We ran r²SCAN+rVV10 on substitutional Al on the Zn site (Al_Zn) in Ti3Zn2O (P4_132, #213) (substitution level 1/8) and found that its substitution energy E_sub is -0.53 eV.
We ran r²SCAN+D3(BJ) on Ta3Te2 (I4/mmm, #139) and found that its cell volume per atom is 22.2 Å³ per atom.
When a neutral vacancy on the Au sublattice (V_Au) in CsRbAuP (Amm2, #38) (32-atom supercell, referenced to the pure elements) is calculated with SCAN+rVV10 (remark: doubtful: it includes the strain energy of another functional's geometry), the defect formation energy is 2.02 eV.
We ran HSE12 on a neutral vacancy on the vanadium sublattice (v_V) (site 3 of 5) in V12RuGe3 (Pmmm, #47) (supercell of 32 atoms) and found that its electronic DOS in a window of about ±0.4 eV centered on the Fermi energy is 0.551 states/eV per atom.
When the (11-20) surface of HfZrSbAs (P-3m1) (3.9 Å film) is calculated with PET-MAD-S 1.6 (machine-learned potential), the E_surf is 1.13 J/m2.
We ran GGA-PBEsol on substitutional Pb on the Pd site (Pb_Pd) in FePtPdCu (I-4m2, #119) (substitution level 1/8) (remark: doubtful) and found that its net magnetic moment of the simulation cell (spin only) is 29.57 Bohr magnetons.
When Sc substituting for Ag (site 2 of 2) in 4H-Ag (P63/mmc) (1 in 36) is calculated with r²SCAN-L (remark: doubtful: the k-mesh, or the interpolation on it, may be too coarse), the electronic DOS in a window of about ±0.4 eV centered on the Fermi energy is 0.303 states/eV per atom.
We ran GGA-PBEsol on substitutional S on the Se site (S_Se) (site 2 of 3) in a sheet of Hf2PtSe3Te3 (substitution level 1/9) and found that its substitution energy E_sub is -0.33 eV.
When neutral Te on the S site (Te_S) (site 6 of 6) in Hf3Zr2S6Te4 (P1, #1) (30-atom supercell, referenced to the pure elements) is calculated with rVV10 (remark: doubtful: it relaxed to a cell whose proportions differ from the given one's by over 8%), the defect formation energy is 1.32 eV.
We ran EAM (force field) on W3Mo (I4/mmm) and found that its cell volume per atom is 15.9 Å³ per atom.
We ran mBEEF on GeC2Sn3Si2 (P1) (remark: doubtful: it includes the strain energy of another functional's geometry) and found that its energy relative to the composition-weighted average of Ge3Sn3Si2 and C3Sn3Si2 in their Cm forms is 35.08 meV per atom.
We ran GGA-PBEsol on Nb5Ge2Sb (Fmmm, #69) and found that its electronic DOS in a window of about ±0.4 eV centered on the Fermi energy is 0.572 states/eV per atom.